DFT results

Within DFT (r2SCAN), Zr<sub>Y</sub> in orthorhombic YSc<sub>4</sub>Hf in Amm2 (1 in every 6 substituted) is found to have a density of states within about 0.4 eV of the Fermi energy of 1.425 states/eV per atom. rhombohedral Zr<sub>2</sub>AlN in R-3m was studied in r2SCAN+SOC, where its density of states within about 0.4 eV of the Fermi energy equals 0.375 states/eV per atom. Within r2SCAN+D3(BJ), the (010) orthorhombic Sr<sub>2</sub>Zn<sub>3</sub>O<sub>5</sub> surface in Immm (4.2 Å thick film) is found to have an ionization potential (IP) of 4.97 eV. monoclinic Zr<sub>3</sub>Ti<sub>5</sub>Si<sub>4</sub> in Pm was studied in DFT (r2SCAN), where its computed bandgap energy equals 0.00 eV. orthorhombic In<sub>3</sub>Ga<sub>2</sub>PSb<sub>4</sub> in Imm2 was studied in PET-MAD-S 1.6 (machine-learned potential), where its heat of formation equals -0.22 eV/atom. Within rev-vdW-DF2, rhombohedral Hf<sub>2</sub>Nb<sub>2</sub>TiC<sub>5</sub> in R3m is found to have a density of states within about 0.4 eV of the Fermi energy of 0.287 states/eV per atom. Within r2SCAN+D3(BJ), a sheet of monoclinic TeSe<sub>2</sub> in C2 (1 layer thick) is found to have an orientationally averaged effective hole mass (harmonic average) of 0.951 m_0. Au<sub>Pd</sub> in cubic Pd<sub>3</sub>In<sub>7</sub> in Im-3m (1 in every 12 substituted) was studied in hybrid DFT (HSE06) (remark: doubtful), where its density of states within about 0.4 eV of the Fermi energy equals 0.182 states/eV per atom. As<sub>S</sub> in braggite PdPt<sub>3</sub>S<sub>4</sub> (1 in every 16 substituted) was studied in hybrid DFT (HSE06), where its computed widest band gap in the vicinity of the Fermi level equals 1.116 eV and its computed gap between the highest occupied and lowest unoccupied levels equals 0.000 eV. N substituting for O (site 1 of 4) in KLiCd3O4 in Cm (1 in 12) was studied in DD-RSH-CAM, where its computed widest band gap in the vicinity of the Fermi level equals 2.633 eV, its computed gap between the highest occupied and lowest unoccupied levels equals 2.633 eV, its net magnetic moment of the simulation cell (spin only) equals 1 μB and its max. atomic spin moment m<sub>s</sub> equals 0.802 μB. Neutral V<sub>Rh</sub> (13-fold site) in tetragonal YHf<sub>2</sub>Rh<sub>3</sub> in P4/mmm (vs. pure elements, 24 atoms/cell) was studied in PET-MAD-S 1.6 (machine-learned potential), where its defect formation energy equals 2.80 eV. Within DFT (r2SCAN), Ge<sub>Si</sub> in tetragonal PtNiSi in P4/nmm (1 in every 8 substituted) is found to have a density of states within about 0.4 eV of the Fermi energy of 0.170 states/eV per atom. Within DFT (r2SCAN), In<sub>Cd</sub> in rhombohedral Cd<sub>2</sub>Zn<sub>3</sub>O<sub>5</sub> in R-3m (1 in every 8 substituted) is found to have a unit cell dimension a of 3.145 Å, a length of lattice vector c of 38.80 Å, an avg. dopant–NN distance (6 neighbors) of 2.225 Å and a per-atom volume change ΔV/V<sub>0</sub> of 0.902 %. Within vdW-DF2, LiLa2FeO6 in R-3 (remark: not the ground state) is found to have a max. atomic spin moment m<sub>s</sub> of 2.286 μB. tetragonal CoNiCu<sub>3</sub> in I4mm was studied in PET-OMat-S (machine-learned potential) (remark: without LO-TO splitting), where its highest Γ-point phonon frequency equals 274 cm^-1. the (11-20) rhombohedral SrGeF surface in R-3m (4.1 Å thick film) was studied in DFT (r2SCAN), where its surface energy γ equals 0.62 J/m².